Calculated properties

Compound  Symmetry  Functional  Remark  Result
orthorhombic ZrVP  #62  DFT (r2SCAN)  -  maximum phonon frequency 406 cm^-1; mean phonon frequency 258 cm^-1; Debye temperature from the mean phonon frequency 495 K; maximum phonon gap 34 cm^-1; zero-point energy (ZPE) 48.0 meV/atom; constant-volume specific heat (Cv, 298 K) 0.377 kJ/(kg K)
orthorhombic BaMg2O3  #71  DFT (r2SCAN)  -  maximum phonon frequency 629 cm^-1; highest zone-center longitudinal optical phonon frequency 629 cm^-1; mean phonon frequency 324 cm^-1; Debye temperature from the mean phonon frequency 622 K; maximum phonon gap 0 cm^-1; zero-point energy (ZPE) 60.3 meV/atom
hexagonal Y3AgGeS7  #173  DFT (r2SCAN)  -  maximum phonon frequency 439 cm^-1; highest zone-center longitudinal optical phonon frequency 439 cm^-1; mean phonon frequency 201 cm^-1; Debye temperature from the mean phonon frequency 385 K; maximum phonon gap 47 cm^-1; zero-point energy (ZPE) 37.3 meV/atom
monoclinic aluminium niobate  #12  DFT (r2SCAN)  -  maximum phonon frequency 1036 cm^-1; highest zone-center longitudinal optical phonon frequency 1036 cm^-1; mean phonon frequency 430 cm^-1; Debye temperature from the mean phonon frequency 825 K; maximum phonon gap 41 cm^-1; zero-point energy (ZPE) 80.0 meV/atom
monoclinic Ag2MgSiSe3S  #8  DFT (r2SCAN)  -  maximum phonon frequency 496 cm^-1; highest zone-center longitudinal optical phonon frequency 496 cm^-1; mean phonon frequency 178 cm^-1; Debye temperature from the mean phonon frequency 342 K; maximum phonon gap 71 cm^-1; zero-point energy (ZPE) 33.1 meV/atom
monoclinic sodium yttrium sulfate  #11  DFT (r2SCAN)  -  maximum phonon frequency 1312 cm^-1; highest zone-center longitudinal optical phonon frequency 1312 cm^-1; mean phonon frequency 485 cm^-1; Debye temperature from the mean phonon frequency 931 K; maximum phonon gap 301 cm^-1; zero-point energy (ZPE) 90.2 meV/atom
rhombohedral LaZnPO  #166  DFT (r2SCAN)  -  maximum phonon frequency 516 cm^-1; highest zone-center longitudinal optical phonon frequency 516 cm^-1; mean phonon frequency 220 cm^-1; Debye temperature from the mean phonon frequency 422 K; maximum phonon gap 11 cm^-1; zero-point energy (ZPE) 40.9 meV/atom
monoclinic PtCr2O8  #12  r2SCAN+rVV10  -  maximum phonon frequency 1096 cm^-1; highest zone-center longitudinal optical phonon frequency 1095 cm^-1; mean phonon frequency 437 cm^-1; Debye temperature from the mean phonon frequency 839 K; maximum phonon gap 217 cm^-1; zero-point energy (ZPE) 81.3 meV/atom
GaSCl  Pmn21  r2SCAN+rVV10  -  maximum phonon frequency 431 cm^-1; highest zone-center longitudinal optical phonon frequency 431 cm^-1; mean phonon frequency 213 cm^-1; Debye temperature from the mean phonon frequency 408 K; maximum phonon gap 67 cm^-1; zero-point energy (ZPE) 39.6 meV/atom
monoclinic ZnNiF5  #15  r2SCAN+U  -  maximum phonon frequency 673 cm^-1; highest zone-center longitudinal optical phonon frequency 672 cm^-1; mean phonon frequency 287 cm^-1; Debye temperature from the mean phonon frequency 550 K; maximum phonon gap 16 cm^-1; zero-point energy (ZPE) 53.3 meV/atom
tetragonal CdBeO2  #122  DFT (r2SCAN)  -  maximum phonon frequency 858 cm^-1; highest zone-center longitudinal optical phonon frequency 858 cm^-1; mean phonon frequency 422 cm^-1; Debye temperature from the mean phonon frequency 809 K; maximum phonon gap 0 cm^-1; zero-point energy (ZPE) 78.4 meV/atom
Ag2SnTe3  Cmc21  r2SCAN+rVV10  may be too low, without LO-TO splitting  maximum phonon frequency 203 cm^-1